First-principles data

PBEsol predicts that diffusion of the B interstitial or interstitialcy along the Σ19 (331)[1-10] symmetric tilt grain boundary in diamond-cubic Si (defect charge 0) (remark: not checked against measurements; a filled level lies in the conduction band, so the defect's own charge may not be the cell's) has a migration barrier (along [11-6]) of 1.37 eV, a migration barrier in the easiest direction minus the bulk's of 0.20 eV and a migration barrier in the easiest direction minus the bulk's, plus the segregation energy of -0.34 eV.

r²SCAN ΔSCF on r²SCAN+rVV10 geometries gives a C atom (in CO; bonded to O, and to N and Si of the surface) of reacted CO (inserted into a surface Si-N bond) on non-crystalline Si3N4 with 4.3 F and 4.3 NH terminations per nm² (adsorption density 0.86 nm⁻²) (remark: not checked against measurements; one small patch, and a learned potential made the glass; the surface is metastable, as it has a lower form; other products may be lower; less sure, as electrons probably drifted into a level that the hole pulls down) a core-level C 1s binding-energy shift (relative to C bonded to O in gaseous CO) of -4.52 eV and a final-state (screening) part of the C 1s shift (relative to C bonded to O in gaseous CO) of -3.91 eV.

r²SCAN+rVV10 predicts that a free-standing (100) film of 6 cation layers cut from polar orthorhombic (Pca21) Hf0.5Zr0.5O2 (polar axis c, Hf and Zr in alternate planes, 1×2 cell, bare, doped with 1 Ta for Hf and 1 N for O per 51 Å² cell, dopants in the middle layers) (remark: not checked against measurements; the doped film is only metastable; the k-mesh can miss a band edge) has an ionisation energy (face with the higher vacuum level before doping) of 7.58 eV, an ionisation energy (face with the lower vacuum level before doping) of 7.48 eV, an electron affinity (face with the higher vacuum level before doping) of 3.65 eV, an electron affinity (face with the lower vacuum level before doping) of 3.56 eV and a calculated band gap (counting any surface states) of 3.9 eV.

r²SCAN predicts that Mg/Hf co-doped zinc-blende AlN (12.5% Mg and 12.5% Hf, as fractions of cation sites) (zero stress, one Al36Mg6Hf6N48 special quasirandom structure (SQS)) (remark: not checked against measurements) has an energy relative to the wurtzite phase of 38.6 meV per formula unit.

HSE06 on r²SCAN geometries gives an O atom (bonded to 4 In at 2.12 to 2.48 Å) in a-InGaZnO (In:Ga:Zn = 10:1:1) (no defects, quench #6) (remark: such values missed their lab check; a learned potential made the glass) a quadrupole coupling C_Q of ¹⁷O of 2.99 MHz.

HSE06 predicts that interstitial B near the Si4O5N2/Si(001) interface (0.5 Å into the amorphous Si4O5N2 from interface 2, bonded to 1 O + 2 Si at charge +1, bonded to 1 N + 1 O + 1 Si at charge -1) (remark: one site in one model; this method missed its lab check) has an isotropic Si-29 hyperfine coupling of the atom with the most spin (charge state 0) of -207.8 MHz.

rev-vdW-DF2//r²SCAN+rVV10 gives the ligand transfer F* + Hacac → acac* + HF, which hands acac to a top Sn atom (originally bonded to 5 O and 1 F) on fluorinated rutile SnO2(110) surface with F coverage of 9.3 nm⁻² (1.29 nm² supercell) (remark: not checked against measurements; its electronic state is in doubt; sensitive to the slab's thickness) an adsorption energy before reaction (negative if bound) of -0.95 eV.

TASK gives an O vacancy near the interface of ZrO2/SiO2 on Si(001) (1.8 Å into the amorphous ZrO2 from interface 3, the second interface of SiO2 with ZrO2, at a site bonded to 3 Zr) (remark: one site in one model; the glass itself may hold the carrier; a lower structure may be missing; the same calculation in HSE06 missed its lab check) a transition level above valence band of Si (+2/+1) of 0.83 eV.

PBE0-D3(BJ)/SMD//B3LYP-D4 predicts that hydrolysis of the Al–N bond in the AlN cluster model AlCl2(H2O)-NHAl(OH)2(H2O) by H2O in aqueous solution (3 extra explicit H2O, pure water, hydrolysis reaction) (remark: this method missed its lab check; the metal has fewer neighbors than in many solids, so may react far more easily than its film; the metal may hold too few waters; ωB97M-V's barriers on metals are below measured ones; forms with a further bridge, which can be much lower, were left out) has a Gibbs energy barrier at 25 °C (largest rise from the reactants or any minimum reached first) of 61.4 kJ/mol and a log10 of the Eyring rate per bond in s⁻¹ (25 °C, in pure water) of 2.0.

HSE06 ΔSCF on r²SCAN geometries gives the O atom (of those within 4 Å) whose 1s level changes most at an O vacancy holding one H (charge -1; with two electrons trapped on metals) in amorphous In-Ga-Zn oxide (In:Ga:Zn = 5:1:3) (remark: not checked against measurements; a learned potential made the glass; without the cell's charged background, about 0.2 eV higher per unit of positive charge; most sites may ionize in a larger cell; most sites are probably less stable than at charge +1) a core-level O 1s binding-energy shift (relative to its element's mean in the defect-free film, mean over 18 sites) of -0.56 eV, a core-level O 1s binding-energy shift (relative to its element's mean in the defect-free film, lowest of 18 sites) of -1.54 eV, a core-level O 1s binding-energy shift (relative to its element's mean in the defect-free film, highest of 18 sites) of 0.24 eV, a core-level O 1s binding-energy shift (relative to its element's mean in the defect-free film, mean over the 4 sites where it's bonded to 2 In and 2 Zn) of -0.32 eV and a core-level O 1s binding-energy shift (relative to its element's mean in the defect-free film, mean over the 3 sites where it's bonded to 1 In, 1 Ga and 1 Zn) of -0.58 eV.

RPBE//r²SCAN+rVV10 predicts that the removal of one surface atom as CuF(g) on initially unpassivated copper (100) surface with fluorine adsorbed to an areal density of 23.7 atoms/nm² (1.01 nm² supercell) (remark: not checked against measurements; a rebuilt layer, which a real surface needn't reach; an upper bound) has a removal energy (at the easiest site found, with any ligands taken from the surface) of 1.78 eV.

RPBE//rev-vdW-DF2 gives the reaction SiH3N(CH3)2* → N(CH3)2* + SiH3* on Si-terminated CoSi2(111) precovered with 2.7 Me-amd per nm² (1.49 nm² cell, Me-amd: N,N'-dimethylacetamidinate) (remark: the layer has a lower arrangement that the search missed; the layer rearranges into a higher form than its reference, and a lower one may exist; only an estimate, as no saddle converged) an energy of the transition state relative to the gas-phase reactant of 2.81 eV.